Calculated properties

silanol-terminated SiO₂(101) in the α-cristobalite structure, αOH = 4.9 OH/nm² (single silanols only), reaction O-Mo(NtBu)2(NMe2)* → O-Mo(NtBu)(NMe2)(NH)* + Me2C=CH2 (alkene elimination; following O-H* + Mo(NtBu)2(NMe2)2 → O-Mo(NtBu)2(NMe2)* + HNMe2; the grafted Mo is bonded to one O of the surface), 1.63 nm² cell / transition-state theory on HSE06-D3(BJ)//r2SCAN+rVV10 (remark: not checked against measurements; a lower path may exist) / log10 of the rate constant of crossing the barrier in s⁻¹ (from an intermediate, 100 °C): -15.5 / log10 of the rate constant of crossing the barrier in s⁻¹ (from an intermediate, 200 °C): -9.3 / log10 of the rate constant of crossing the barrier in s⁻¹ (from an intermediate, 300 °C): -5.3 / log10 of the rate constant of crossing the barrier in s⁻¹ (from an intermediate, 400 °C): -2.4
H-terminated Si(001)-(2×1), reaction Si2H6(g) + H* → Si2H5* + H2(g) (exchange with a surface group; the molecule's Si atom gives one of its own H atoms to the leaving group, and takes the surface's) at a surface Si atom, 2.36 nm² cell / transition-state theory on r2SCAN+rVV10 (remark: not checked against measurements) / log10 of the rate constant of crossing the barrier in s⁻¹ (from the adsorbed state, 800 °C): 4.0
otherwise bare Si(001)-(2×1), reaction SiH2Cl* → SiHCl* + H* (decomposition of an adsorbed fragment; the group's H moves to a surface Si atom that is three or more bonds from its site, and its Si atom bonds to a surface Si atom that is two bonds from its site) at the two atoms of one dimer (Si-SiH2Cl and Ge-Cl), 2.36 nm² cell / transition-state theory on r2SCAN+rVV10 (remark: this method missed its lab check on barriers; a bare dimer is flat rather than buckled in some state; a spin crossing wasn't calculated; its electronic state is in doubt) / log10 of the rate constant of crossing the barrier in s⁻¹ (400 °C): 6.7 / log10 of the rate constant of crossing the barrier in s⁻¹ (600 °C): 8.1 / log10 of the rate constant of crossing the barrier in s⁻¹ (800 °C): 9.0 / log10 of the rate constant of crossing the barrier in s⁻¹ (1000 °C): 9.7